Computed values

| crystal | symmetry | system | functional | remark | result | experiment |
|---|---|---|---|---|---|---|
| Ca2AgGa6Sn | C222 | Sr substituting for Ca, 1 in 6 | DFT-HSE06 | - | density of states within about 0.4 eV of the Fermi level 0.192 states/eV per atom | - |
| triclinic NbSeO$_{5}$ | P1 | Nb-site Sc (ScNb) (6-fold site), 1 out of 4 | DFT-r2SCAN | - | substitution energy 0.50 eV | - |
| tetragonal ordered Li$_{2}$S$_{0.5}$Se$_{0.5}$ (101) surface | P4/mmm | t$_{film}$ = 6.7 Å | DFT (LDA) | - | electron affinity 1.59 eV | - |
| hexagonal scandium zinc germanide ScZnGe | P6$_{3}$/mmc | Ge-site Sb (SbGe), 1 out of 12 | r²SCAN+SOC | - | density of states within about 0.4 eV of the Fermi level 0.254 states/eV per atom | - |
| hafnium germanide HfGe$_{2}$ | - | (100) film, approximately 8 Å thick, with Pb on the outermost Ge sites | DFT (LDA) | - | density of states within about 0.2 eV of the Fermi level 0.591 states/eV per atom | - |
| orthorhombic titanium vanadium gallium sulfide Ti$_{2}$V$_{2}$GaS$_{8}$ | Imm2 | - | HSEsol | doubtful: the cells may be in different spin or electronic states, so their differences needn't come from the stated change | largest spin moment on one atom 1.795 μB | - |
| intermetallic CaLa$_{2}$Ir | - | (11-20) film, ~8 Å thick, indexed on the ordered crystal's axes, outermost Ca replaced by Y | DFT-HSE06 | - | net magnetic moment 0.20 μB per atom | - |
| trigonal intermetallic Ru$_{2}$CoAl$_{3}$ (10$\bar{1}$0) surface | P$\bar{3}$m1 | t$_{film}$ = 10.8 Å | DFT-r2SCAN | - | work function 4.52 eV | - |
| tetragonal platinum lead silicide Pt$_{5}$PbSi | P4/mmm | - | DFT-r2SCAN | - | lattice constant a 3.995 Å; lattice constant c 7.214 Å | - |
| cubic silver sulfide AgS$_{2}$ (001) surface | Pa$\bar{3}$ | t$_{film}$ = 9.2 Å | DFT-PBEsol | - | surface energy 0.32 J/m² | - |
| Sc3CuAl2 | P4/mmm | - | SevenNet-0 (machine-learned potential) | - | bulk modulus 60 GPa | - |
| rhombohedral AgNCO | R$\bar{3}$ | Ag-site Co (CoAg), 1 out of 6 | DFT-PBEsol | - | substitution energy 0.75 eV | - |
| AlB2-type CrB$_{2}$ (11$\bar{2}$0) surface | P6/mmm | t$_{film}$ = 7.4 Å | BLYP | - | computed band gap 0.00 eV | bulk CrB2 (P6/mmm): band gap 0 eV (a metal, no gap) |
| Ga8TeSe4S3 | P3m1 | Sn substituting for Ga (site 1 of 8), 1 in 24 | DFT (LDA) | doubtful | net spin moment of the cell 0.239 μB; largest spin moment on one atom 0.039 μB | - |
| tetragonal intermetallic SrMg$_{4}$ (101) surface | I4/m | t$_{film}$ = 12.8 Å | DFT-r2SCAN | - | density of states within about 0.2 eV of the Fermi level 0.500 states/eV per atom | - |
| orthorhombic ZrI$_{2}$Br | Amm2 | - | HSE06+D3 | - | lattice constant a 6.532 Å; lattice constant b 12.68 Å; lattice constant c 7.516 Å; density 4.533 g/cm³; mean distance to the nearest neighbour 2.792 Å; mean distance from Br to its 2 nearest neighbours 2.669 Å | - |
| shcherbinaite (V$_{2}$O$_{5}$) | - | vanadium-site Ga ($\mathrm{Ga_{V}}$), 1 out of 8 | LDA+U | doubtful | computed widest gap near the Fermi level 1.060 eV | undoped V2O5 (Pmmn): band gap 2.3 eV |
| hexagonal magnesium yttrium nitride MgY$_{2}$N | P6$_{3}$/mmc | - | optPBE-vdW | - | density of states within about 0.4 eV of the Fermi level 0.876 states/eV per atom | - |
| Zr3Ti3NiSb2 | P31m | Ag substituting for Ti, 1 in 9 | r²SCAN+SOC | - | density of states within about 0.4 eV of the Fermi level 0.834 states/eV per atom | - |
| trigonal intermetallic PtNi$_{3}$Cu$_{2}$Al$_{4}$ (11$\bar{2}$0) surface | P3m1 | t$_{film}$ = 6.0 Å | DFT-PBEsol | - | density of states within about 0.2 eV of the Fermi level 0.542 states/eV per atom | - |
| hexagonal intermetallic Ni$_{2}$InBi | P$\bar{6}$m2 | neutral Bi monovacancy (VBi) (site 1 of 2), 36 atoms per supercell | DFT-r2SCAN | - | mean outward shift of the defect site's first shell of neighbours -0.015 Å; largest shift of a host atom 0.255 Å | - |
| tetragonal intermetallic MnCo$_{5}$Ga$_{2}$ | I4/mmm | - | PET-OMat-S (machine-learned potential) | - | lowest optical phonon at the zone centre (negative if imaginary) 147.9 cm⁻¹ | - |
| Hg2Zn3S3Se2 | R3m | neutral Zn interstitial, 40-atom cell, from the pure elements | DFT-r2SCAN | - | formation energy 2.24 eV | - |
| orthorhombic intermetallic TiV$_{5}$ (100) surface | Cmmm | t$_{film}$ = 10.8 Å | DFT-HSE06 | - | work function 4.90 eV | - |